DFT results

Within rev-vdW-DF2, Si at the coincidence interface of Mo(110) with two sheets of graphene (one solute atom per 1.12 nm², matched at 16:22 surface cells, rotated by 6.2°, graphene strained by -0.1% and -2.6%) (remark: not checked against measurements; an idealized interface, with no sites tried inside the graphene) is found to have a solute segregation energy to the lowest-energy site from a substitutional site in bulk Mo (negative if bound) of -1.05 eV.

Fe at the coincidence interface of Mo(110) with β-Si3N4(0001) (one solute atom per 1.05 nm², matched at 15:2 surface cells, rotated by 19.5°, Si3N4 strained by 3.6% and 1.5%) was studied in PBEsol (remark: not checked against measurements; an idealized interface, with no sites tried inside the Si3N4), where its solute segregation energy to the lowest-energy site from a substitutional site in bulk Mo (negative if bound) equals -1.16 eV.

Ca-doped Σ5 (310)[001] symmetric tilt grain boundary of bcc Mo (substituting on the most compressed Mo site, one solute atom per 0.78 nm²) was studied in r2SCAN (remark: this method missed its lab check), where its energy change on moving the solute from a substitutional site in bulk Mo to the segregation site equals 0.04 eV.

Within r2SCAN, Cu at the coincidence interface of Mo(110) with Ti(0001) (substituting on the most open Mo site, one solute atom per 1.05 nm², matched at 15:14 surface cells, rotated by 0.4°, Ti strained by 1.4% and -0.6%) (remark: not checked against measurements; an idealized interface, with no sites tried inside the Ti; the partner has distorted; may depend strongly on the coverage) is found to have an energy change on moving the solute from a substitutional site in bulk Mo to the segregation site of -0.34 eV.

Ar at the Mo(110)/α-Al2O3(0001) coincidence interface with Al-terminated α-Al2O3 (substituting on the most compressed Mo site, one solute atom per 0.77 nm², matched at 11:4 surface cells, rotated by 7.1°, Al2O3 strained by 2.4% and -3.9%) was studied in r2SCAN (remark: not checked against measurements; an idealized interface, with no sites tried inside the Al2O3; the cell's two interfaces act on each other across the thin layer; a lower, rearranged form isn't counted), where its energy change on moving the solute from a substitutional site in bulk Mo to the segregation site equals -2.61 eV.

Within r2SCAN, Ag at the coincidence boundary between Mo (110) and hexagonal wurtzite AlN (000-1) terminated by N (substituting on the most compressed Mo site, one solute atom per 0.84 nm², matched at 6:5 surface cells, rotated by 19.5°, AlN strained by 1.4% and -0.6%) (remark: not checked against measurements; an idealized interface, with no sites tried inside the AlN) is found to have an energy change on moving the solute from a substitutional site in bulk Mo to the segregation site of -1.02 eV.

interfacial V at coincident Mo(001)/TiN(001) (one solute atom per 0.79 nm², matched at 8:9 surface cells, rotated by 45°, TiN strained by -0.7% and -0.7%) was studied in PBEsol (remark: not checked against measurements; an idealized interface, with no sites tried inside the TiN), where its solute segregation energy to the lowest-energy site from a substitutional site in bulk Mo (negative if bound) equals -0.19 eV.

Within PBEsol, Ru-segregated Mo(110)/3C-SiC(111) coincidence interface, Si-terminated (one solute atom per 0.84 nm², matched at 6:5 surface cells, rotated by 19.5°, SiC strained by 2.3% and 0.2%) (remark: not checked against measurements; an idealized interface, with no sites tried inside the SiC) is found to have a solute segregation energy to the lowest-energy site from a substitutional site in bulk Mo (negative if bound) of -0.67 eV.

Within r2SCAN, chromium at the coincidence-lattice interface between Mo(110) and bcc Ta(110) (substituting on the most compressed Mo site, one solute atom per 0.63 nm², matched at 9:8 surface cells, rotated by 19.5°, Ta strained by 1.1% and 1.1%) (remark: not checked against measurements; an idealized interface, with no sites tried inside the Ta; an atom of the conductor has entered the other material) is found to have an energy change on moving the solute from a substitutional site in bulk Mo to the segregation site of -0.01 eV.